DFT results

Task: estimate the LDA result for WMoB (P3m1).
Answer: formation enthalpy -0.18 eV/atom

Task: estimate the PET-OMAD-S (machine-learned potential) result for Cd1 Li1 Mg1 Pd1 (F-43m, cubic).
Answer: formation enthalpy -0.45 eV/atom

Task: estimate the GGA-PBE result for SnCu2Sb (P-6m2).
Answer: formation enthalpy -0.01 eV/atom

Measurements on K2PtCl6 (Fm-3m) find a formation enthalpy of -1229.3 kJ/mol, or -1.4156 eV/atom (298 K).
Q: What does SCAN give for antifluorite K2PtCl6 (Fm-3m) (remark: doubtful: it includes the strain energy of another functional's geometry)?
A: The formation enthalpy is -1.48 eV/atom.

In experiments on PtS (P42/mmc), the formation enthalpy is -83.1 kJ/mol (cooperite (B17), 298 K).
Q: What does PET-MAD-S 1.6 (machine-learned potential) give for cooperite (PtS)?
A: The formation enthalpy is -0.57 eV/atom.

Q: What does rev-vdW-DF2 give for Hf2 Mo1 N4 Ti1 (I4/mmm, tetragonal) (remark: doubtful: it includes the strain energy of another functional's geometry)?
A: The formation enthalpy is -1.58 eV/atom.

Task: estimate the GGA-PBEsol result for Ga2 In1 N3 (P3m1, trigonal).
Answer: formation enthalpy -0.35 eV/atom

Q: What does r²SCAN give for Ge1 Li1 Sc1 (P6$_{3}$mc, hexagonal)?
A: The formation enthalpy is -0.73 eV/atom.

Task: estimate the PET-OMat-S (machine-learned potential) result for Ga2 Nb1 Ru1 (I-4m2, tetragonal).
Answer: formation enthalpy -0.19 eV/atom

Task: estimate the GGA-PBE result for C2 V1 W1 Zr1 (R3m, rhombohedral).
Answer: formation enthalpy -0.40 eV/atom

Task: estimate the revPBE result for NbWC (P4/nmm).
Answer: formation enthalpy -0.38 eV/atom

Experiment gives CsCl (Pm-3m) a formation enthalpy of -443.04 kJ/mol (298 K).
Q: What does GGA-PBEsol give for rock-salt CsCl (Fm-3m)?
A: The formation enthalpy is -2.01 eV/atom.